Simulation summary

## (CH₃)₂NNH₂* dissociation to CH₃N(CH₂)NH₂* and H* on Rh(111) with 1.9 preadsorbed methylcyclopentadienyl groups per nm², in-plane cell area 1.57 nm²
r2SCAN+rVV10//rev-vdW-DF2 results
remark: the same calculation in rev-vdW-DF2 missed its lab check on clean surfaces' barriers; any barrier to entering the layer is left out; the slab's lower magnetic state isn't used
transition-state energy relative to the gas-phase reactant: -0.77 eV

## reaction Ir(EtCp)(chd)* → Ir(EtCp)* + chd* on Ir(211) precovered with 5.5 H per nm², 1.82 nm² cell, chd: 1,3-cyclohexadiene
r2SCAN+rVV10//rev-vdW-DF2 results
remark: the same calculation in rev-vdW-DF2 missed its lab check on clean surfaces' barriers; DFT didn't follow the whole path; the saddle is mainly another motion than the bond's breaking
transition-state energy relative to the gas-phase reactant: -2.70 eV

## the reaction Mo(PhEt)2* → Mo(PhEt)* + PhEt* on Mo(110) precovered with 4.6 O per nm², 1.75 nm² cell, PhEt: ethylbenzene
r2SCAN+rVV10//rev-vdW-DF2 results
remark: the same calculation in rev-vdW-DF2 missed its lab check on clean surfaces' barriers; the path may rise further; any barrier to entering the layer is left out; only an estimate, as no saddle converged
transition-state energy relative to the gas-phase reactant: -1.27 eV

## reaction HCOOH* → HCO* + OH* on Ru(0001) precovered with 1.3 cod per nm², 1.59 nm² cell, cod: 1,5-cyclooctadiene
RPBE//rev-vdW-DF2 results
remark: any barrier to entering the layer is left out
transition-state energy relative to the gas-phase reactant: 0.45 eV